First-principles data

With r²SCAN+rVV10//rev-vdW-DF2, we obtain for the reaction Ir(CH2CHCHCH2)(Cp)* → Ir(CH2CHCHCH2)* + (Cp)* on Ir(111) precovered with 1.9 (Cp) per nm² (surface cell area 1.61 nm²) (remark: the same calculation in rev-vdW-DF2 missed its lab check on clean surfaces' barriers; the layer has a lower arrangement that the search missed; DFT didn't follow the whole path; it binds differently on the clean surface; the clean surface's value is doubtful) an ETS(covered) − ETS(clean), both relative to the gas phase of 0.69 eV. With DD-PBE0 on r²SCAN geometries, we obtain for an extra Ti atom in hydrogenated amorphous silicon nitride (SiN:H) with 20% H (mean over cells' lowest sites) (remark: not checked against measurements; the glass is a bond-switching model) a charge-state transition level (+4/+3) referenced to the VBM of 0.23 eV and a charge-state transition level (+3/+1) referenced to the VBM of 1.82 eV. Calculations on a hafnium–silicon defect pair (HfSi–SiN) in β-Si3N4 (charge -2, spin 1/2, on the N site with 3 Si at a mean 1.74 Å, about C1 symmetry, nucleus: Si with 1 N at 2.21 Å and 2 Si at 2.39 to 2.46 Å, part of the defect and with the most spin) with DD-PBE0 on HSE06 geometries yield a Voronoi atomic spin population ρ of 0.313 electrons. With DFT (PBEsol), we obtain for the band of the twist of CH2 bonded to two Mo and O (one mode per cell) at the reacting site after the step OMe* → H2C=O* + H* (earlier: OMe is adsorbed alone) on uncovered (110) face of molybdenum (cell area 1.1 nm²) (remark: not checked against measurements; the product may have lower forms) an IR intensity per cell from the dynamic dipole normal to the surface of 0.1 km/mol. With LAK with a full core hole on r²SCAN geometries, we obtain for an O atom (neighbours Zn at 1.89 Å (which has 3 O), Zn at 1.96 Å (4 O), Zn at 2.00 Å (4 O), Zn at 2.05 Å (4 O); 3.11 Å from the defect) at an O vacancy (charge 0; the missing O was bonded to 2 In and 2 Zn; nearest metals In at 1.5 Å, Zn at 1.9 Å, Zn at 2.4 Å, In at 2.5 Å and Zn at 2.9 Å) in non-crystalline In-Zn oxide of metal composition In:Zn = 1:2 (broadened by 1 eV, energy scale aligned to the experimental peak of ZnO) (remark: such values missed their lab check; a learned potential made the glass; includes a lasting rearrangement of the glass) a leading-edge position of the O K-edge XAS at σ_abs = 0.25 Mb of 532.00 eV, a normalized first moment of the O K-edge XAS spectrum over 528–548 eV of 538.67 eV, an E_peak (O K-edge XAS, peak 1 of 4) of 534.5 eV, an absorption peak position E_peak at the O K edge (peak 2 of 4) of 536.9 eV, an O K-edge photoabsorption peak location (no. 3 of 4) of 542.5 eV and a location of the 4th of 4 maxima in the O K-edge absorption cross-section of 547.1 eV. Calculations on interstitial Fe in BN [F-43m] (charge -1, 1 unpaired electron, no free-carrier scattering) with r²SCAN + T-matrix and Boltzmann transport (remark: this method missed its lab check on dopants that give free carriers; the defect's scattering is probably a little low; leaves out scattering by the defect's spin or reorientation; may not be converged in the phonon mesh) yield a κph (T = 300 K, n_def = 1 × 10¹⁷ cm⁻³) of 809 W/mK, a phonon heat conductivity for 1 × 10¹⁸ defects per cubic centimetre at room temperature of 770 W/mK, a κ_lat(300 K) at a defect concentration of 1×10¹⁹ cm⁻³ of 567 W/mK and a lattice contribution to the thermal conductivity at room temperature with 1 × 10²⁰ defects per cm³ of 224 W/mK. Calculations on an additional nickel atom in the amorphous La2Hf2O7 matrix (charge q = -1, EF − E_VBM = Eg/2, mean of the per-cell minimum-energy sites) with PBEsol on r²SCAN geometries (remark: not checked against measurements; a learned potential made the glass) yield a solution energy relative to bulk Ni of 3.07 eV and a solution energy relative to a free Ni atom of -2.39 eV. Calculations on the gas-phase dissociative electron attachment e⁻ + V(NtBu)Br3 → V(NtBu)Br2⁻ + Br with B2GP-PLYP-D3(BJ)//ωB97X-D3(BJ) (remark: not checked against measurements; the double hybrid and the other functionals disagree) yield a thermochemical threshold Eth(0 K) of 1.80 eV. With HSE06 hybrid DFT, we obtain for Sc on Hf's site next to Si on Hf's site in HfO2 [Pca21] (in its lowest form at each charge) (remark: not checked against measurements) a change in defect formation energy at -1.5% volumetric strain under hydrostatic deformation, charge state -1, Fermi level at the VBM of -74 meV, a change in defect formation energy at +1.5% volumetric strain under hydrostatic deformation, charge state -1, Fermi level at the VBM of 17 meV, a strain-induced shift in formation energy under -2% in-plane biaxial strain on (001), q = -1, EF = E_VBM of -339 meV, a strain-induced shift in formation energy under +2% in-plane biaxial strain on (001), q = -1, EF = E_VBM of -37 meV, a ΔEf (q = -1, EF = E_VBM) at -1% strain under uniaxial stress along [100] of -37 meV and a ΔEf (q = -1, EF = E_VBM) at +1% strain under uniaxial stress along [100] of 12 meV. Calculations on Al3Sc [Pm-3m] (L12 structure, in uniaxial strain normal to (110), lateral lattice held) with RPBE (remark: past the first instability in r2SCAN) yield a true tensile stress σ at ε = 42% of 13.3 GPa. Calculations on gaseous GeF2(OH) (name: difluoro(hydroxo)germanium) with binary-encounter-Bethe (BEB) theory on Hartree-Fock orbitals with an ωB97M-V threshold (remark: this method missed its lab check) yield a peak total electron-impact ionisation cross-section of 6.05 Å². Calculations on the F-43m GaP host with zinc incorporated at 3.12% of the gallium lattice positions (7.7×10²⁰ cm⁻³) (neutral dopants arranged periodically, fixed undoped r2SCAN cell, without spin-orbit interaction) with LAK on r²SCAN geometries (remark: not checked against measurements) yield a Fermi energy below the valence band edge for jellium doping of the pure host to the same hole density of 0.207 eV. With HSE06 ΔSCF, we obtain for an O atom (bonded to 2 Si at 1.66 Å with an angle of 162°; 3.0 Å from the defect's centre; 2.7 Å into the amorphous SiO2 from the SiO2/HfO2 interface nearest the channel's lower face) at a Si dangling bond (backed by two Ge and one Si) with added OH (charge 0; 0.3 Å into the amorphous SiO2 from the Si0.75Ge0.25/SiO2 interface at the channel's lower face) in a stack of HfO2/SiO2 on (001) Si0.75Ge0.25 coherently strained to silicon (remark: atoms' shifts narrowly missed their lab check; one small model of the interface; the alloy is an ordered stand-in) an O 1s XPS peak shift on the binding-energy scale, measured from the mean position inside the defect-free amorphous SiO2 covering the top of the channel of 0.34 eV. Calculations on the water-solvated [Pt(C2H3N3)(OH)4(H2O)] complex (octahedral, singlet, ligand bound by 1 ring N, protonated at ring N; ligand, in any protonation state: 1,2,4-triazole) with B3LYP-D4/C-PCM with no outer waters yield a highest normal-mode frequency (harmonic) of 3768 cm-1. Calculations on Sn on La's site in cubic La2O3 [Ia-3] (on the 8a site with 6 O neighbours at a mean 2.45 Å) with HSE06 hybrid DFT yield a nearest-neighbour distance dNN of Sn (neighbour: O), charge +1 of 2.15 angstrom, a distance of the Sn atom from the lattice site, charge +1 of 0.00 angstrom, a nearest-neighbour distance dNN of Sn (neighbour: O), charge -1 of 2.16 angstrom, a distance of the Sn atom from the lattice site, charge -1 of 0.36 angstrom, a nearest-neighbour distance dNN of Sn (neighbour: O), charge -3 of 2.46 angstrom and a distance of the Sn atom from the lattice site, charge -3 of 0.85 angstrom. Calculations on Fe on Mg's site in MgO [Fm-3m] (charge 0, spin 2, about C2h symmetry, nucleus: Fe with 6 O at 2.12 to 2.15 Å, part of the defect and with the most spin) with HSE06 hybrid DFT (remark: transition-metal guests' couplings missed their lab check; the orbital term is left out, and may be large) yield an isotropic hyperfine constant a of iron-57 of -21.0 MHz and an anisotropic ⁵⁷Fe hyperfine coupling constant b (A∥ = a + 2b) of 5.78 MHz. Calculations on gaseous Hf(MeCp) (name: (methylcyclopentadienyl)hafnium) with binary-encounter-Bethe (BEB) theory on G0W0 levels//ωB97X-D3(BJ) (remark: not checked against measurements) yield a total cross section for ionization by electron impact at 8 eV of 1.83 Å², a total cross section for ionization by electron impact at 10 eV of 3.66 Å², a total cross section for ionization by electron impact at 12 eV of 5.51 Å², a total cross section for ionization by electron impact at 15 eV of 8.13 Å², a total cross section for ionization by electron impact at 20 eV of 12.5 Å² and a total cross section for ionization by electron impact at 30 eV of 18.0 Å². Calculations on the recoil ejection of H from the surface of amorphous SiO2 with 2.1 OSiMe3 and 2.1 OH per nm² (kick along the outward normal to the H atom, which has 1 H-O bond to the surface and lies 3.80 Å below the highest atom, 1.45 nm² cell at 0 K, one trajectory after a recoil of 8.55 eV) with r²SCAN molecular dynamics (remark: a learned potential made the glass) yield a normal kinetic energy of the H atom at 1.36 fs of 7.42 eV, a normal kinetic energy of the H atom at 2.89 fs of 4.96 eV, a normal kinetic energy of the H atom at 4.75 fs of 3.03 eV, a normal kinetic energy of the H atom at 6.94 fs of 2.20 eV, a normal kinetic energy of the H atom at 9.31 fs of 1.83 eV and a normal kinetic energy of the H atom at 12.18 fs of 1.68 eV. Calculations on an O atom (of a hydroxyl; neighbours In at 2.25 Å (which has 6 O), In at 2.29 Å (6 O), In at 2.30 Å (6 O); H at 0.983 Å; 0.98 Å from the defect) at interstitial H (charge +1; as a hydroxyl; nearest metals Zn at 2.4 Å, In at 2.5 Å, In at 2.6 Å, In at 2.7 Å and Zn at 2.8 Å) in non-crystalline In-Zn oxide of metal composition In:Zn = 2:1 with r²SCAN with a full core hole (remark: such values missed their lab check; a learned potential made the glass) yield a chemical shift of the O K absorption edge onset vs. the same atom with the defect absent of 2.16 eV and a defect-induced shift of the same atom's O K-edge absorption centroid of 0.83 eV. Calculations on a tellurium–oxygen defect pair (Te_Si–O_i) in Si (charge +1, spin 1/2, about Cs symmetry, nucleus: Si with 4 Si at 2.35 to 2.36 Å, 5.75 Å from the atom with the most spin, mean of 2 alike, the lower in isotropic coupling's size of 2 such) with HSE06 hybrid DFT (remark: probably depends on the cell's size; the isotropic part lacks core polarization) yield a weakest principal silicon-29 hyperfine coupling of -18.4 MHz, a ²⁹Si A-tensor principal component of second-largest magnitude of -18.7 MHz and a ²⁹Si principal hyperfine coupling constant of largest magnitude of -20.2 MHz. With PBE0-D3(BJ)/SMD//B3LYP-D4, we obtain for the aqueous-phase reaction [Si(O)(OSiH3)3]⁻ + H2O → [Si(O)(OH)(OSiH3)2]⁻ + SiH3(OH) (1 M undissociated species in pure water, implicit solvent only) (remark: checked against only a few measurements) a Gibbs free energy change for the reaction at 25 °C of 9.4 kJ/mol. Calculations on a slab of Pca2_1 Hf0.5Zr0.5O2(001) in contact on both sides with the Si face of short-circuited CoSi2(001) electrodes (8 cation planes thick, ordered alloy, fluorite-type CoSi2 strained to fit the film, abrupt single-domain model, polarization counted from cubic fluorite, with 1/2 O removed and 1/2 F added for each outermost cation at its top interface, polarized toward the top interface) with r²SCAN+rVV10 (remark: not checked against measurements; the electrode is strained by up to 5.1%; includes any change in the interface's reconstruction) yield an energy change from the stoichiometric interface (relative to O2 and F2 at 0 K, uncorrected) of 0.23 eV per O replaced. With harmonic transition-state theory on RPBE//rev-vdW-DF2, we obtain for the reaction SiH3CH3* → CH3* + SiH3* on Si-terminated tetragonal WSi2(112) precovered with 16.9 F per nm² (1.24 nm² cell) (remark: the layer has a lower arrangement that the search missed; the barrier may be too high, as the path starts above the reactants' lowest state; the surface itself rearranges; counts from the reactant's rearranged layer; the top may be too high, as its layer is in a higher form than the reactant's; may include a further rebuilding of the surface; only an estimate, as no saddle converged) a log10 of the reactive sticking coefficient at 300 °C, neglecting site blocking by the layer of -66.2. Calculations on the F-43m AlAs host with oxygen incorporated at 1.56% of the arsenic lattice positions (3.4×10²⁰ cm⁻³) (periodic dopant array, charge state q = 0, cell fixed to the undoped r2SCAN lattice, local symmetry 3m, no SOC) with TASK on r²SCAN geometries (remark: not checked against measurements) yield a percentage contribution of oxygen to the conduction band minimum (CBM) of 0.7 % and a conduction band edge spin splitting (minority minus majority) of 0.046 eV. Calculations on argon hopping between interstitial positions in WC [P-6m2] (kick-out configuration with Ar in place of C at the energy minimum, taken at the highest saddle for 3D migration, with 5 W and 4 C around Ar and host C away from the lattice positions) with r2SCAN meta-GGA (remark: rough, from a coarse k-mesh) yield a relaxation volume ΔV_rel of 19.6 Å3. With PBEsol on HSE06 geometries, we obtain for a hafnium–silicon defect pair (HfAl–SiAl) in alpha-Al2O3 [R-3c] (charge -1, spin 1/2, about C3 symmetry, nucleus: Al with 6 O at 1.84 to 1.99 Å, 3.23 Å from the atom with the most spin, mean of 3 alike) (remark: this charge is never the stable one) a ²⁷Al quadrupolar coupling constant of -3.27 MHz and a Voronoi atomic spin population ρ of -0.001 electrons. Calculations on the aqueous oxidation of the Si-B bond of Si(OH)3-BH3⁻ (a cluster model of boron-doped silicon) by HO2⁻ (concerted oxidation with 3 additional explicit waters, etchant concentration 1 mol L⁻¹) with ωB97M-V/SMD//B3LYP-D4 (remark: this method missed its lab check; the change with temperature is unreliable; continuum solvation is poor at so high a charge) yield a Gibbs free energy barrier at 80 °C (largest rise from the reactants or any preceding minimum) of 94.2 kJ/mol and a log₁₀(k_TST/s⁻¹) per bond (80 °C, [etchant] = 1 M) of -1.1. With ωB97M-V/SMD//B3LYP-D4, we obtain for the cleavage of the Si–O bond by aqueous H2PO4⁻ in the Si(OSiH3)2(OH)-OH cluster model of SiO2 (3 additional explicit water molecules, 1 M etchant, associative mechanism) (remark: this method missed its lab check) a Gibbs free energy barrier at 25 °C (largest rise from the reactants or any preceding minimum) of 47.0 kJ/mol, a log₁₀(k_TST/s⁻¹) per bond (25 °C, [etchant] = 1 M) of 4.6 and a decimal logarithm of the second-order Eyring rate coefficient per bond in dm³ mol⁻¹ s⁻¹ at 25 °C and infinite dilution of 4.6. Calculations on an ordered monolayer of the alcohol C4H10O (R-OH → RO* + ½ H2, R = butyl) on clean Rh(111) single-crystal surface (5.36 molecules/nm², 1 per cell) with rev-vdW-DF2 (remark: this kind of calculation missed its lab check; such tilts were far too large) yield a chain tilt angle from the surface normal of 30 deg. With r²SCAN+rVV10, we obtain for a capacitor at V = 0 (film: wurtzite Al0.67Sc0.33N (0001), both electrodes: TiN (111) with Ti termination) (8 cation planes thick, ordered alloy with zigzag chains of the rarer cation, rock-salt TiN strained to fit the film, abrupt single-domain model, polarized from bottom to top, with one added H atom in the layer of cation plane 4 from the bottom, one per 55 Å², neutral cell, planes counted from the interface that the polarization points away from) (remark: not checked against measurements; the electrode is strained by up to 5.6%) a mean cation Bader charge q_Bader in cation plane 1 of 2.14 e, a mean cation Bader charge q_Bader in cation plane 2 of 2.22 e, a mean cation Bader charge q_Bader in cation plane 3 of 2.23 e, a mean cation Bader charge q_Bader in cation plane 4 of 2.23 e, a mean cation Bader charge q_Bader in cation plane 5 of 2.22 e and a mean cation Bader charge q_Bader in cation plane 6 of 2.22 e. With RPBE//rev-vdW-DF2, we obtain for AlI adsorbed on Al-terminated Ni2Al3(10-11) (remark: the same calculation in rev-vdW-DF2 missed its lab check) a ΔE_ads (negative for stable adsorption) of -2.18 eV and a formation energy (reference species: Al(s), HI(g), H2(g)) of -1.78 eV. With r2SCAN meta-GGA, we obtain for an O atom (bonded to 2 Ga; to 2 Ga and 1 Zn without the defect; 3.23 Å from the defect) at an O vacancy (charge +2; the missing O was bonded to 2 Ga and 1 Zn; nearest metals Zn at 2.0 Å, Ga at 2.2 Å, Ga at 2.9 Å, Zn at 3.3 Å and Ga at 3.5 Å) in amorphous Ga-Zn oxide (Ga:Zn = 1:1) (remark: not checked against measurements; a learned potential made the glass; without the cell's charged background, about 0.2 eV higher per unit of positive charge; with the core hole its sign may differ) a ΔEB(O 1s, initial state) with respect to the pristine-film O average of -0.02 eV and an initial-state chemical shift of the O 1s XPS binding energy from the same atom's defect-free value of 0.50 eV.